Calculated properties

GGA-PBEsol predicts that T′-La2CuO4 (space group I4/mmm) (-0.8% biaxial strain in the (100) plane) has a density of states within about 0.2 eV of the Fermi level of 0.133 states/eV per atom, an energy relative to the unstrained cell of 1.311 meV/atom and a mean in-plane stress, positive in tension of -1.684 GPa.
SG4 predicts that Ti4VIn3 (space group I4/mmm) (+3% uniaxial strain along [100]) has a density of states within about 0.2 eV of the Fermi level of 0.640 states/eV per atom, an energy relative to the unstrained cell of 4.887 meV/atom and a uniaxial stress, positive in tension of 3.144 GPa.
HSEsol+SOC gives ZrAu4 (space group I4/m) (+2% biaxial strain in the (001) plane) a density of states within about 0.2 eV of the Fermi level of 0.168 states/eV per atom, an energy relative to the unstrained cell of 2.907 meV/atom and a mean in-plane stress, positive in tension of 1.263 GPa.
r²SCAN predicts that W3TaB4 (space group Amm2) (+3% biaxial strain in the (100) plane, other dimensions held) has a density of states within about 0.2 eV of the Fermi level of 0.336 states/eV per atom, an energy relative to the unstrained cell of 43.30 meV/atom and a mean in-plane stress, positive in tension of 20.54 GPa.
v2-sregTM gives WZn7 (space group I4/mmm) a density of states within about 0.2 eV of the Fermi level of 0.248 states/eV per atom.
r²SCAN+SOC gives NpAsS (space group P4/nmm) (+1% biaxial strain in the (001) plane) a density of states within about 0.2 eV of the Fermi level of 0.674 states/eV per atom, a largest spin moment on one atom of 3.534 μB and a largest orbital moment on one atom, in size of 1.424 μB.
LDA (VWN) predicts that TiFe2In (space group P4/mmm) has a density of states within about 0.2 eV of the Fermi level of 1.020 states/eV per atom, a mean Fermi velocity of 1.644 10⁵ m/s, a spin polarisation near the Fermi level of -76.49 % and a largest spin moment on one atom of 0.674 μB.
HSE12 gives Ni7Al (space group I4/mmm) (remark: doubtful: the cell isn't fully relaxed) a density of states within about 0.2 eV of the Fermi level of 0.297 states/eV per atom, a spin polarisation near the Fermi level of -20.17 % and a largest spin moment on one atom of 0.971 μB.
HSE gives PdS2 (space group Pnnm) a density of states within about 0.2 eV of the Fermi level of 0.368 states/eV per atom.
LDA predicts that RuNi2Si4 (space group R-3m) has a density of states within about 0.2 eV of the Fermi level of 0.454 states/eV per atom.
HSE predicts that ZrMoS2Te2 (space group P-6m2) has a density of states within about 0.2 eV of the Fermi level of 0.444 states/eV per atom.
SCAN gives Sr2PtPd3Ga4 (space group P-4m2) a density of states within about 0.2 eV of the Fermi level of 0.554 states/eV per atom.
OFR2 predicts that Ce2Se2BrCl (space group P-4m2) (remark: doubtful: the average over energy may be far from the value at the Fermi level itself, and can even change the other way) has a density of states within about 0.2 eV of the Fermi level of 1.748 states/eV per atom.
TM gives TaMnNi6 (space group P4/mmm) a density of states within about 0.2 eV of the Fermi level of 0.468 states/eV per atom, a spin polarisation near the Fermi level of 5.44 % and a largest spin moment on one atom of 3.513 μB.
optB88-vdW gives Nb4InGaC2 (space group P-6m2) (-0.8% biaxial strain in the (0001) plane) a density of states within about 0.2 eV of the Fermi level of 0.453 states/eV per atom.
LDA gives Sc4Sb2AsP (space group P-3m1) a density of states within about 0.2 eV of the Fermi level of 0.294 states/eV per atom.
GGA-PBEsol gives TiNb4 (space group C2/m) (+1.6% uniaxial strain along [100]) a density of states within about 0.2 eV of the Fermi level of 1.439 states/eV per atom, an energy relative to the unstrained cell of 1.580 meV/atom and a uniaxial stress, positive in tension of 2.045 GPa.
r²SCAN+rVV10 gives Ge2Cd2SeTe3 (space group P3m1) (on the lattice of Ge2Zn2SeTe3) a density of states within about 0.2 eV of the Fermi level of 0.283 states/eV per atom.
r²SCAN predicts that Au2Ag3 (space group R-3m) has a density of states within about 0.2 eV of the Fermi level of 0.256 states/eV per atom.
r²SCAN gives Ti5Pt (space group C2/m) a density of states within about 0.2 eV of the Fermi level of 1.330 states/eV per atom, a shear modulus (Hill average) of 57.74 GPa, a Young's modulus (Hill average) of 152.1 GPa, a Poisson's ratio (Hill average) of 0.317, a longitudinal speed of sound in a polycrystal of 5.416 km/s and a transverse speed of sound in a polycrystal of 2.805 km/s.
r²SCAN gives Zr2Ti2C3 (space group C2/m) (+3% shear strain between [001] and [010]) a density of states within about 0.2 eV of the Fermi level of 0.389 states/eV per atom, an energy relative to the unstrained cell of 5.731 meV/atom and a shear stress of 4.551 GPa.
HSE predicts that BaSrNi2Zn2Ge4 (space group C222) (at 8 GPa) has a density of states within about 0.2 eV of the Fermi level of 0.347 states/eV per atom.
AM05 gives Nb2Mo5 (space group I4/mmm) a density of states within about 0.2 eV of the Fermi level of 0.538 states/eV per atom.
r²SCAN+rVV10+SOC predicts that PtCoO2 (space group R-3m) (+2.25% shear strain between [1-100] and [0001]) has a density of states within about 0.2 eV of the Fermi level of 0.114 states/eV per atom.